Calculated properties

Task: estimate the transition-state theory on HSE06-D3(BJ)//r2SCAN+rVV10 result for the reaction Si2H5* → SiH2* + SiH3* (decomposition of an adsorbed fragment; the group's SiH3 moves to a surface Si atom that is three or more bonds from its site, and its Si atom bonds to a surface Si atom that is two bonds from its site) at the two atoms of one dimer (Si-Si2H5 and Si-H) on otherwise clean Si(001)-2×1 (2.36 nm² cell) (remark: r2SCAN+rVV10 missed its lab check on barriers; a state with two lone dangling bonds may have a lower, spin-polarized form; other bonds change too).
Answer: decadic logarithm of the kinetic constant for passing over the barrier, k in s⁻¹, at 400 °C 1.1, decadic logarithm of the kinetic constant for passing over the barrier, k in s⁻¹, at 600 °C 3.7, decadic logarithm of the kinetic constant for passing over the barrier, k in s⁻¹, at 800 °C 5.3 and decadic logarithm of the kinetic constant for passing over the barrier, k in s⁻¹, at 1000 °C 6.4

Q: What does transition-state theory on HSE06-D3(BJ)//r2SCAN+rVV10 give for the ligand transfer F* + AlCl(CH3)2 → Cl* + AlF(CH3)2, which hands Cl to a top Al atom (originally bonded to 2 O and 2 F) on fluorinated α-Al₂O₃(0001) with 10.2×10¹⁴ F/cm² (1.37 nm² surface cell) (remark: r2SCAN+rVV10 missed its lab check on barriers; a higher saddle may lie on the way; a lower path may exist; the products lie above the transition state; the starting site has a lower form)?
A: The log10 k (k in s⁻¹) at 150 °C, starting from the adsorbed state is 10.4, the log10 k (k in s⁻¹) at 250 °C, starting from the adsorbed state is 10.8 and the log10 k (k in s⁻¹) at 350 °C, starting from the adsorbed state is 11.0.

Task: estimate the transition-state theory on rev-vdW-DF2//r2SCAN+rVV10 result for the reaction H* + H* → H2(g) (recombinative desorption) at facing atoms of two dimer rows (Ge-H and Ge-H) on otherwise uncovered silicon (001) surface with 2×1 periodicity (2.36 nm² surface cell) (remark: r2SCAN+rVV10 missed its lab check on barriers; a bare dimer is flat rather than buckled in some state; a state with two lone dangling bonds may have a lower, spin-polarized form).
Answer: decadic logarithm of the kinetic constant for passing over the barrier, k in s⁻¹, at 400 °C 2.0, decadic logarithm of the kinetic constant for passing over the barrier, k in s⁻¹, at 600 °C 4.7, decadic logarithm of the kinetic constant for passing over the barrier, k in s⁻¹, at 800 °C 6.3 and decadic logarithm of the kinetic constant for passing over the barrier, k in s⁻¹, at 1000 °C 7.5

Q: What does transition-state theory on HSE06-D3(BJ)//r2SCAN+rVV10 give for the reaction O-H* + InMe3 → O-InMe2* + CH4 (first ligand exchange) on hydroxylated monoclinic ZrO2(-111), with 4.5 bridging OH per nm² (1.33 nm² supercell) (remark: r2SCAN+rVV10 missed its lab check on barriers)?
A: The log10 k for the surface reaction of the adsorbed reactant (k in s⁻¹, 100 °C) is 3.1, the log10 k for the surface reaction of the adsorbed reactant (k in s⁻¹, 200 °C) is 5.3, the log10 k for the surface reaction of the adsorbed reactant (k in s⁻¹, 300 °C) is 6.7 and the log10 k for the surface reaction of the adsorbed reactant (k in s⁻¹, 400 °C) is 7.7.

Task: estimate the transition-state theory on HSE06-D3(BJ)//r2SCAN+rVV10 with a ωB97M-V cluster correction result for the reaction O-MoCl4* + BH3 → O-MoHCl3* + BH2Cl (ligand swap with a co-reactant; following O-H* + MoCl5 → O-MoCl4* + HCl; the grafted Mo is bonded to one O of the surface) on α-cristobalite SiO2(101) with 4.9 single silanols per nm² (1.63 nm² cell) (remark: not checked against measurements; the products lie above the transition state).
Answer: log10 k (s⁻¹) for barrier crossing from the adsorbed state, 100 °C 8.1, log10 k (s⁻¹) for barrier crossing from the adsorbed state, 200 °C 9.3, log10 k (s⁻¹) for barrier crossing from the adsorbed state, 300 °C 10.1 and log10 k (s⁻¹) for barrier crossing from the adsorbed state, 400 °C 10.7

Task: estimate the transition-state theory on ωB97M-V//r2SCAN+rVV10 result for the reaction N-H* + Si(nPr)(OMe)3 → N-Si(nPr)(OMe)2* + MeOH (first ligand exchange) on beta-Si₃N₄ (0001) surface, 6.0 NH₂/nm² + 6.0 NH/nm² (1.50 nm² surface cell) (remark: r2SCAN+rVV10 missed its lab check on barriers; a higher saddle may lie on the way).
Answer: log10 k (s⁻¹) for barrier crossing from the adsorbed state, 100 °C -3.1, log10 k (s⁻¹) for barrier crossing from the adsorbed state, 200 °C 0.0, log10 k (s⁻¹) for barrier crossing from the adsorbed state, 300 °C 2.1 and log10 k (s⁻¹) for barrier crossing from the adsorbed state, 400 °C 3.5

Q: What does transition-state theory on r2SCAN+rVV10 give for the reaction AsH2* → AsH* + H* (decomposition of an adsorbed fragment; the group's H moves to a surface As atom that is three or more bonds from its site, and its As atom bonds to a surface Ga atom that is two bonds from its site) at a threefold atom at the trench's edge and the dimer atom that it bears (Ga-AsH2 and As-H) on otherwise adsorbate-free β2(2×4) GaAs(001) (2.55 nm² surface cell) (remark: this method missed its lab check on barriers)?
A: The decadic logarithm of the kinetic constant for passing over the barrier, k in s⁻¹, at 400 °C is 2.8, the decadic logarithm of the kinetic constant for passing over the barrier, k in s⁻¹, at 550 °C is 4.6 and the decadic logarithm of the kinetic constant for passing over the barrier, k in s⁻¹, at 700 °C is 5.8.

Task: estimate the transition-state theory on rev-vdW-DF2//r2SCAN+rVV10 result for the reaction SiHCl3(g) → SiHCl2* + Cl* (dissociative adsorption) at the two atoms of one dimer (bare Si and bare Si) on Si(001) 2×1 surface, H-terminated away from the reaction site, with one Sn atom immediately beneath the site (2.36 nm² surface cell) (remark: r2SCAN+rVV10 missed its lab check on barriers).
Answer: log10 k (s⁻¹) for barrier crossing from the adsorbed state, 800 °C 10.8 and log10 k (s⁻¹) for barrier crossing from the adsorbed state, 1000 °C 11.0